| Formula | Space group | Functional | Result |
|---|---|---|---|
| Ca2Rh5Ga2Sb | P4/mbm | DFT (r2SCAN) | magnitude of the Ga quadrupole coupling constant 18.0 MHz; highest pure quadrupole resonance frequency of gallium 9.01 MHz; Sb-site V<sub>zz</sub> 10.2 ×10²¹ V/m²; EFG asymmetry parameter η at the Sb site 0.00; magnitude of the Sb quadrupole coupling constant 133 MHz; highest pure quadrupole resonance frequency of antimony 40.0 MHz |
| C17H12MnNO4 | P-1 | r2SCAN+rVV10 | magnitude of the Mn quadrupole coupling constant 36.2 MHz; highest pure quadrupole resonance frequency of manganese 10.1 MHz |
| cubic PtAsS | P2<sub>1</sub>3 | DFT (r2SCAN) | magnitude of the S quadrupole coupling constant 7.80 MHz; highest pure quadrupole resonance frequency of sulfur 3.90 MHz |
| orthorhombic Ta<sub>2</sub>Nb<sub>5</sub>Ru | Pbam | DFT (r2SCAN) | magnitude of the Ru quadrupole coupling constant 83.9 MHz; highest pure quadrupole resonance frequency of ruthenium 25.1 MHz |
| tetragonal V<sub>4</sub>GaAl | P4/mmm | DFT (r2SCAN) | magnitude of the Al quadrupole coupling constant 6.61 MHz; highest pure quadrupole resonance frequency of aluminum 1.98 MHz |
| orthorhombic TiMoB<sub>2</sub> | Amm2 | DFT (r2SCAN) | magnitude of the Mo quadrupole coupling constant 2.50 MHz; highest pure quadrupole resonance frequency of molybdenum 0.725 MHz |
| Cu2CoTi3S8 | R-3m | DFT (r2SCAN) | magnitude of the Co quadrupole coupling constant 5.55 MHz; highest pure quadrupole resonance frequency of cobalt 1.19 MHz; Ti-site V<sub>zz</sub> -1.58 ×10²¹ V/m²; EFG asymmetry parameter η at the Ti site 0.61; magnitude of the Ti quadrupole coupling constant 9.44 MHz; highest pure quadrupole resonance frequency of titanium 1.94 MHz |
| Mg2InGa6 | Immm | DFT (r2SCAN) | magnitude of the In quadrupole coupling constant 136 MHz; highest pure quadrupole resonance frequency of indium 21.5 MHz |
| CaI12La6Os | R-3, no. 148 | r2SCAN+rVV10 | magnitude of the La quadrupole coupling constant 20.9 MHz; highest pure quadrupole resonance frequency of lanthanum 4.38 MHz |
| hexagonal ZrTaB<sub>4</sub> | P6/mmm | DFT (r2SCAN) | magnitude of the Ta quadrupole coupling constant 365 MHz; highest pure quadrupole resonance frequency of tantalum 78.2 MHz; B-site V<sub>zz</sub> 0.01 ×10²¹ V/m² |
| tetragonal HfNi<sub>2</sub>Ir | P4/mmm | DFT (r2SCAN) | magnitude of the Ni quadrupole coupling constant 6.03 MHz; highest pure quadrupole resonance frequency of nickel 3.10 MHz |
| tetragonal LaSbS | P4/nmm | r2SCAN+rVV10 | magnitude of the Sb quadrupole coupling constant 550 MHz; highest pure quadrupole resonance frequency of antimony 165 MHz; S-site V<sub>zz</sub> -2.76 ×10²¹ V/m²; EFG asymmetry parameter η at the S site 0.00; magnitude of the S quadrupole coupling constant 4.64 MHz; highest pure quadrupole resonance frequency of sulfur 2.32 MHz |